Simulation summary

compound & case & method & Li–Te nearest-neighbour bond length for charge +1 [Å] \\
\hline
rhombohedral antimony tritelluride & Li at an interstitial site & DD-RSH-CAM & 2.91 \\